compound, symmetry, theory, crystal density [g/cc], energy relative to competing phases [meV per atom], cohesive energy of the solid [eV atom⁻¹], total density of states (TDOS) at E_F [per eV per atom]
Ca1 Ge1 Mn3, "I4/mmm, no. 139", r2SCAN, 4.89, 9, 3.49, 0.29